Calculated properties

Formula; System; Theory; Remark; E(0/-1) − EV, with EV of In₀.₅Al₀.₅As [eV]; Thermodynamic transition level (0/-1), energy below the conduction band edge of In₀.₅Al₀.₅As [eV]; E(-1/-2) − EV, with EV of In₀.₅Ga₀.₅As [eV]; Thermodynamic transition level (-1/-2), energy below the conduction band edge of In₀.₅Ga₀.₅As [eV]; E(-1/-2) − EV, with EV of In₀.₅Al₀.₅As [eV]; Thermodynamic transition level (-1/-2), energy below the conduction band edge of In₀.₅Al₀.₅As [eV]
As vacancy near the pseudomorphic In₀.₅Al₀.₅As/In₀.₅Ga₀.₅As(001) interface; z = 3.7 Å into In₀.₅Ga₀.₅As, with z = 0 at interface 1, site surrounded by 2 Ga and 2 In nearest neighbours; DFT-HSE06; "one site in one model; one charge is only metastable; not converged with the cell's size; this method missed its lab check"; 0.93; 0.41; 1.18; -0.66; 1.4; -0.06